First-principles data

(102)-oriented strontium monofluorophosphate surface (P2_1/c, No. 14), F (out of SrPO2F) termination above SrPO2 (out of SrPO2F) and O, from the bulk band edges; DFT-r2SCAN; ionisation energy: 7.26 eV
(011)-oriented copper(I) sulfate surface (Fddd, No. 70), Cu termination above O, from the bulk band edges; DFT-HSE06; ionisation energy: 6.03 eV
(011)-oriented SrLiP3O9 surface (P-1, No. 2), Li termination above a half-occupied layer of O, SrO and O, from the bulk band edges; DFT-r2SCAN; ionisation energy: 6.73 eV
(101)-oriented HgCs2O2 surface (I4/mmm, No. 139), Cs termination above O, from the bulk band edges; DFT-HSE06; ionisation energy: 3.84 eV
(101)-oriented marcasite-type ruthenium ditelluride surface, Te termination above Ru, from the bulk band edges; DFT-HSE06; ionisation energy: 4.87 eV
(100)-oriented ordered In0.5Al0.5Sb surface (P-4m2, No. 115), AlSb termination above InSb, from the bulk band edges; DFT-HSE06; ionisation energy: 5.03 eV
(11-20)-oriented CuGdO2 surface (R-3m, No. 166), CuGdO2 termination above CuGdO2, from the bulk band edges; DFT-r2SCAN; ionisation energy: 4.20 eV
(100)-oriented C16H12CoN6S2 surface (C2/c, No. 15), a half-occupied layer of H termination above H, C, C, H, C, C, a half-occupied layer of H and C, from the bulk band edges; DFT-HSE06; ionisation energy: 5.14 eV
(1-10)-oriented C20H26MnN4O12S2 surface (P-1, No. 2), H2O (out of CH2O) termination above 2 O (out of HO2), 2 H, H, 2 H (out of CH2), H (out of H2N), C3O (out of C4O), CS, MnC2H3N2O4 (out of MnC2H4N2O4) and CS, from the bulk band edges; r2SCAN+rVV10; ionisation energy: 4.95 eV
(100)-oriented topaz-type Al2GeO4F2 surface, a half-occupied layer of O2F4 termination above 2 Al, from the bulk band edges; DFT-HSE06; ionisation energy: 11.31 eV
(110)-oriented monoclinic double perovskite NiSr2TeO6 surface, a half-occupied layer of Ni termination above O, from the bulk band edges; r2SCAN+U; ionisation energy: 5.37 eV
(100)-oriented Na3OCl surface (Pm-3m, No. 221), NaCl termination above Na2O, from the bulk band edges; DFT-r2SCAN; ionisation energy: 3.83 eV